According to r2SCAN, Cu$_5$Pt$_2$ (C2/c) has a V$_{zz}$ at the Pt nucleus of 4.95 ×10²¹ V/m² and an asymmetry parameter η of the Pt EFG tensor of 0.92.

According to G0W0@PBE, CuN3 (I41/a) (on the r2SCAN structure) has a theoretical direct gap E$_g$^dir of 2.78 eV. In the lab, it shows a band gap of 4.17 eV.

At the r2SCAN level, ZnAg$_2$Mg$_4$Ba (R$\bar{3}$m) shows a V$_{zz}$ at the Zn nucleus of 0.67 ×10²¹ V/m², an asymmetry parameter η of the Zn EFG tensor of 0.00, an absolute value of eQV_zz/h at the zinc nucleus of 1.98 MHz and a max. NQR freq. (Zn) of 0.593 MHz.

According to r2SCAN+SOC, Bi$_2$Ba$_3$O$_6$ (I4/mmm) (remark: The undoped crystal's own electrons and holes change the coefficient by 10 μV/K or more up to 10¹⁸ per cm³ at 600 K and up to 10¹⁹ at 900 K, and the second set's often at heavier doping and lower temperature too. Those values hang on the gap, and on giving electrons and holes the same relaxation time. r2SCAN usually makes a gap too narrow. HSE06 gives these bands a gap of 1.00 eV) has an intrinsic S at 300 K of 419 μV/K.

According to r2SCAN+U, Bi2ZnCoO6 (R3) has an rms atomic displacement of bismuth per Cartesian direction at 298 K of 0.075 Å, an rms atomic displacement of zinc per Cartesian direction at 298 K of 0.081 Å, an rms atomic displacement of cobalt per Cartesian direction at 298 K of 0.062 Å and an rms atomic displacement of oxygen per Cartesian direction at 298 K of 0.085 Å.

At the r2SCAN+SOC level, n-type carriers in BaLiGe$_2$ (Pnma) (remark: The undoped crystal's own electrons and holes change the coefficient by 10 μV/K or more up to 10²¹ per cm³ at 300 K, up to 10²¹ at 600 K and up to 10²¹ at 900 K, and the second set's often at heavier doping and lower temperature too. Those values, of which some even have their sign reversed, hang on the overlap, and on giving electrons and holes the same relaxation time. r2SCAN can close a real gap. HSE06 gives these bands no gap) shows a Seebeck coefficient at 900 K and a carrier concentration of 1e+19 cm⁻³ of 4 μV/K and a Seebeck coefficient at 900 K and a carrier concentration of 1e+21 cm⁻³ of 8 μV/K.

According to r2SCAN, 4H-SiC with an a-Al$_{0.8}$Si$_{0.2}$O$_{0.36}$N$_{0.83}$ overlayer (remark: a learned potential made the glass) has a density of the dielectric of 3.029 g/cc and an ε$_∞$ of the gate dielectric of 3.804.

According to HSE06, C on the N site in Si–N–O glass (40 at.% Si, 40 at.% N and 20 at.% O) (site-averaged) (remark: this method missed its lab check in oxides; a learned potential made the glass) has an E$_{vert}$(+2→+1) referenced to the valence band maximum of 1.74 eV, a vertical charge transition level below the CBM, charge +2 to +1 of 2.98 eV, an E$_{vert}$(0→-1) referenced to the valence band maximum of 3.07 eV, a vertical charge transition level below the CBM, charge 0 to -1 of 1.61 eV, an E$_{vert}$(-1→0) referenced to the valence band maximum of 1.25 eV and a vertical charge transition level below the CBM, charge -1 to 0 of 3.43 eV.

According to r2SCAN, AgCs$_2$F$_6$ (I4/mmm) has an average electron effective mass of 6.20 m_0.

At the r2SCAN+rVV10 with HSE06 band edges level, a Ge monovacancy in SnGe$_7$Te$_8$ (R3m) (3a (0, 0, 0.5), allowed μ$_i$ giving the lowest defect ΔH$_f$) (remark: Its formation energy is below zero at every Fermi level, so either the crystal takes up this defect in bulk, or a competing phase that would limit it isn't listed) shows an E$_{form}$ (E$_F$ at midgap) of -0.83 eV.

According to r2SCAN with HSE06 band edges, Nb on the Ti site in TiGeO$_4$ (P2$_1$/c) (remark: further charges may be stable) has a ΔE$_b$ (classical, nonradiative hole capture, q = 0) of 1.86 eV.

At the HSE06+SOC level, holes in the valence band of barium gallate (P6$_3$22) (remark: The holes are so heavy that they may hop rather than move in bands, which the calculation assumes) shows a Seebeck coefficient at 300 K and a carrier concentration of 1e+18 cm⁻³ of 818 μV/K, a Seebeck coefficient at 300 K and a carrier concentration of 1e+19 cm⁻³ of 620 μV/K, a Seebeck coefficient at 300 K and a carrier concentration of 1e+20 cm⁻³ of 424 μV/K and a Seebeck coefficient at 300 K and a carrier concentration of 1e+21 cm⁻³ of 235 μV/K.

According to r2SCAN+SOC, orthorhombic cadmium stannate (remark: The undoped crystal's own electrons and holes change the coefficient by 10 μV/K or more up to 10¹⁸ per cm³ at 900 K, and the second set's often at heavier doping and lower temperature too. Those values hang on the gap, and on giving electrons and holes the same relaxation time. r2SCAN usually makes a gap too narrow. HSE06 gives these bands a gap of 2.05 eV) has a Seebeck coefficient at zero doping and 600 K with 1/τ(E) ∝ DOS(E) of -865 μV/K.

At the r2SCAN level, Pt$_6$RhRu (P4/mmm) shows an asymmetry parameter η of the Rh EFG tensor of 0.25.

According to r2SCAN with HSE06 band edges, W on the Bi site in Mg$_4$Bi$_2$O$_9$ (P$\bar{3}$c1) (in equilibrium with the host's decomposition products) (remark: further charges may be stable) has an E$_{form}$ (E$_F$ at midgap) of -0.33 eV.

According to r2SCAN, Au$_2$Pd$_7$Y$_3$ (R$\bar{3}$m) has a V$_{zz}$ at the Au nucleus of -23.8 ×10²¹ V/m², an asymmetry parameter η of the Au EFG tensor of 0.00, an absolute value of eQV_zz/h at the gold nucleus of 314 MHz and a max. NQR freq. (Au) of 157 MHz.

At the r2SCAN level, AlCo$_2$Y$_5$ (I4/mcm) shows an avg. Bader vol. (Y) of 19.9 Å3, an avg. Bader vol. (Co) of 27.8 Å3 and an avg. Bader vol. (Al) of 42.2 Å3.

At the r2SCAN+U shifted to the HSE06 gap level, CoNaCl$_4$ (P$\bar{1}$) shows a theoretical excess of the optical onset over the energy gap of 0.04 eV.

At the r2SCAN+SOC level, MnFeCo14 (Cmmm) shows a manganese orbital moment m$_{orb}$ for S ∥ a of 0.017 μ_B, an iron orbital moment m$_{orb}$ for S ∥ a of 0.054 μ_B, a μ$_{orb}$ of Mn (spins ∥ b) of 0.018 μ_B and a μ$_{orb}$ of Fe (spins ∥ b) of 0.053 μ_B.

At the r2SCAN level, Au-197 Moessbauer spectrometry of AuRh$_2$Hf$_2$ (P4/mbm) shows a quadrupole splitting (QS) at the Au site of 3.65 mm/s, a V$_{zz}$ at the Au nucleus of 34.4 ×10²¹ V/m² and an asymmetry parameter η of the Au EFG tensor of 0.00.

According to r2SCAN, Au-197 Moessbauer spectrometry of AuPd$_5$Mn$_2$ (Pbam) has a quadrupole splitting (QS) at the Au site of -0.88 mm/s, a V$_{zz}$ at the Au nucleus of -8.20 ×10²¹ V/m² and an asymmetry parameter η of the Au EFG tensor of 0.20.

According to r2SCAN, PdAg$_3$F$_7$ (Cm) has a r.m.s. amplitude of vibration of silver parallel to the a axis at 298 K of 0.127 Å, a u$_{rms}$(Ag) along b at 298 K of 0.172 Å, an rms thermal displacement of Ag atoms parallel to c at 298 K of 0.145 Å, a r.m.s. amplitude of vibration of palladium parallel to the a axis at 298 K of 0.103 Å, a u$_{rms}$(Pd) along b at 298 K of 0.103 Å and an rms thermal displacement of Pd atoms parallel to c at 298 K of 0.112 Å.

At the r2SCAN+SOC level, Co$_2$Y$_2$Si (C2/c) shows a μ$_{orb}$ of Y (spins ∥ [1 0 $\bar{1}$]) of -0.003 μ_B, a μ$_{orb}$ of Co (spins ∥ [1 0 $\bar{1}$]) of 0.051 μ_B, an yttrium orbital moment m$_{orb}$ for the [0.73 0 1] spin direction of -0.007 μ_B and a cobalt orbital moment m$_{orb}$ for the [0.73 0 1] spin direction of 0.053 μ_B.

According to r2SCAN+SOC, electrons in BiSb3Te3S3 (Cm) (remark: The undoped crystal's own electrons and holes change the coefficient by 10 μV/K or more up to 10¹⁹ per cm³ at 600 K and up to 10¹⁹ at 900 K, and the second set's often at heavier doping and lower temperature too. Those values hang on the gap, and on giving electrons and holes the same relaxation time. r2SCAN usually makes a gap too narrow. HSE06 gives these bands a gap of 0.27 eV) has a maximum PF/τ at 900 K with a Seebeck coefficient of at least 100 μV/K in magnitude of 30 ×10¹⁰ W/(m K² s).